DFT results

(CH3)3CN adsorbed on Mo(110)
functional: rev-vdW-DF2
d(N_ads–Mo_surf), shortest: 2.09 angstrom
internal C-C bond length of the adsorbate: 1.53 angstrom
C–N bond length in the adsorbate: 1.50 angstrom